Calculated properties

r²SCAN with spin–orbit coupling + a Boltzmann size-effect model predicts that orthorhombic IrZr in Cmcm (averaged over orientations, single crystal with fully diffuse surfaces) (remark: not checked against measurements; its bulk resistivity comes from a calculation that missed its lab check) has a 295 K resistivity of a 5 nm-thick film of 58.2 μΩ-cm, a 295 K resistivity of a 10 nm-thick film of 43.3 μΩ-cm, a 295 K resistivity of a 20 nm-thick film of 35.1 μΩ-cm and a 295 K resistivity of a 50 nm-thick film of 30.2 μΩ-cm. r²SCAN + a Boltzmann size-effect model predicts that CuS2 in Pnnm ((010) top surface, current along [001], single crystal with fully diffuse surfaces) (remark: not checked against measurements; its bulk resistivity comes from a calculation that missed its lab check) has a 295 K resistivity of a 5 nm-thick film of 30.7 μΩ-cm, a 295 K resistivity of a 10 nm-thick film of 27.6 μΩ-cm and a 295 K resistivity of a 20 nm-thick film of 25.8 μΩ-cm. r²SCAN + a Boltzmann size-effect model predicts that nickeline (NiAs) ((10-11) top surface, current in that plane and perpendicular to [-12-10], single crystal with fully diffuse surfaces) (remark: not checked against measurements; its bulk resistivity comes from a calculation that missed its lab check; the lattice has imaginary phonons at 295 K in one or more functionals) has a 295 K resistivity of a 5 nm-thick film of 21.6 μΩ-cm, a 295 K resistivity of a 10 nm-thick film of 17.6 μΩ-cm and a 295 K resistivity of a 20 nm-thick film of 15.8 μΩ-cm. r²SCAN + a Boltzmann size-effect model gives o-RuScSi ((111) top surface, current in that plane and perpendicular to [1-10], single crystal with fully diffuse surfaces) (remark: not checked against measurements; its bulk resistivity comes from a calculation that missed its lab check) a 295 K resistivity of a 5 nm-thick film of 83.4 μΩ-cm, a 295 K resistivity of a 10 nm-thick film of 75.7 μΩ-cm and a 295 K resistivity of a 20 nm-thick film of 72.1 μΩ-cm. r²SCAN + a Boltzmann size-effect model predicts that theta-Al$_{2}$Cu ((110) top surface, current in that plane and perpendicular to [001], single crystal with fully diffuse surfaces) (remark: not checked against measurements; its bulk resistivity comes from a calculation that missed its lab check) has a 295 K resistivity of a 5 nm-thick film of 12.6 μΩ-cm, a 295 K resistivity of a 10 nm-thick film of 9.41 μΩ-cm and a 295 K resistivity of a 20 nm-thick film of 7.52 μΩ-cm. r²SCAN + a Boltzmann size-effect model gives D022 NbAl$_{3}$ ((111) top surface, current in that plane and perpendicular to [1-10], single crystal with fully diffuse surfaces, D022 structure) (remark: not checked against measurements; its bulk resistivity comes from a calculation that missed its lab check) a 295 K resistivity of a 5 nm-thick film of 83.2 μΩ-cm, a 295 K resistivity of a 10 nm-thick film of 56.6 μΩ-cm and a 295 K resistivity of a 20 nm-thick film of 40.9 μΩ-cm. PBEsol + a Boltzmann size-effect model gives hexagonal Cd$_{2}$Lu in P6/mmm ((0001) top surface, current in that plane and perpendicular to [11-20], single crystal with fully diffuse surfaces) (remark: not checked against measurements; its bulk resistivity comes from a calculation that missed its lab check; the phonons aren't converged; the lattice has imaginary phonons at 295 K in one or more functionals) a 295 K resistivity of a 5 nm-thick film of 27.6 μΩ-cm, a 295 K resistivity of a 10 nm-thick film of 22.7 μΩ-cm and a 295 K resistivity of a 20 nm-thick film of 20.1 μΩ-cm. r²SCAN + a Boltzmann size-effect model predicts that hexagonal Ag$_{5}$Ba in P6/mmm ((10-11) top surface, current along [-12-10], single crystal with fully diffuse surfaces) (remark: not checked against measurements; its bulk resistivity comes from a calculation that missed its lab check) has a 295 K resistivity of a 5 nm-thick film of 62.4 μΩ-cm, a 295 K resistivity of a 10 nm-thick film of 50.3 μΩ-cm and a 295 K resistivity of a 20 nm-thick film of 43.8 μΩ-cm.